{"formula": "lutetium-doped wurtzite GaN (16.7% of cation sites)", "case": "(0001) epitaxial film, biaxial strain of -3%, alloy modelled by one Ga₄₀Lu₈N₄₈ SQS, spatially uniform P reversal passing through hexagonal BN-like layers", "xc": "DFT (PBEsol)", "remark": "not checked against measurements", "ΔE_sw (switching barrier) [meV per formula unit]": 545.5, "relative energy of the reversed state (initial state = 0, dopants not redistributed) [meV per formula unit]": 2.2, "P_sp (half the switching charge along c) [μC cm⁻²]": 136.6}
{"formula": "HfO₂(1̄11) (monoclinic, hydroxylated, 2.3 terminal OH nm⁻² + 2.3 bridging OH nm⁻²)", "case": "O atom (bonded to C, and to Hf of the surface; O-C 1.18 Å, O-surface Hf 2.43 Å) of intact adsorbed CoCp(CO)2, adsorbed at a surface density of 0.76 × 10¹⁴ per cm²", "xc": "r2SCAN ΔSCF on r2SCAN+rVV10 geometries", "remark": "its lab check passed, but had no case like this; a bond of the surface opens; less sure, as electrons probably drifted into a level that the hole pulls down", "O 1s core ionization energy (relative to the vacuum level of the surface with no adsorbate, calibrated using one experimental peak) [eV]": 538.11, "O 1s BE shift from the substrate signal [eV]": 2.90, "final-state contribution to the O 1s core-level shift relative to the substrate peak [eV]": 0.56}
{"formula": "gas-phase negative ion formation via e⁻ + SnClBr₂ → SnBr₂⁻ + Cl", "xc": "PBE0-D3(BJ)//ωB97X-D3(BJ)", "remark": "not checked against measurements", "thermochemical threshold at 0 K [eV]": 0.28}
{"formula": "RhF₂⁻ formation through loss of neutral NH₂ in DEA to gaseous RhF₂(NH₂)", "xc": "ωB97M-V//ωB97X-D3(BJ)", "remark": "not checked against measurements; a ground state's spin is unsure", "thermochemical threshold at 0 K [eV]": -0.72}
{"formula": "gas-phase dissociative ionization e⁻ + Cu(hfac)(vtms) → Cu(hfac)⁺ + SiMe3(vinyl) + 2 e⁻", "case": "hfac: hexafluoroacetylacetonato, vtms: vinyltrimethylsilane", "xc": "B2GP-PLYP-D3(BJ)//ωB97X-D3(BJ)", "remark": "not checked against measurements; the double hybrid and the other functionals disagree", "thermochemical threshold at 0 K [eV]": 11.58}
{"formula": "α-silicon nitride", "case": "Ta_Si defect, Wyckoff position 6c, coordinated by 4 N at an average distance of 1.74 Å", "xc": "G0W0 from r2SCAN + r2SCAN relaxation energies", "remark": "spin-orbit coupling matters here, and is left out; less sure for a partly filled d or f shell; the host's gap may be too narrow; not converged with the cell's size; not checked against measurements", "charge-state transition level (+/0) referenced to the VBM [eV]": 3.79}
{"formula": "CpH adsorbed on Ru(0001), with a quarter layer of O in hcp hollows (2×2)", "case": "coverage 0.99 × 10¹⁴ cm⁻², molecular state", "xc": "r2SCAN+rVV10", "remark": "not checked against measurements; a bond of the surface opens", "adsorption energy, negative when adsorption is favourable [eV]": -1.49}
{"formula": "wurtzite ZnO", "sg": "P63mc", "case": "vacancy on Zn's site, charge -2, no free-carrier scattering, 1e20 defects/cm³, averaged over directions", "xc": "PBEsol (partly with r2SCAN force constants) + T-matrix and Boltzmann transport", "remark": "the same calculation in r2SCAN missed its lab check on dopants that give free carriers; the defect's scattering is probably a little low; a lower structure may have been missed; this charge state may not be the stable one; rough, as an atom is too loosely held to be harmonic", "decrease in the lattice contribution to the thermal conductivity at 300 K [%]": 54, "added lattice thermal resistivity Δ(1/κ_L) at 300 K [m K/kW]": 25}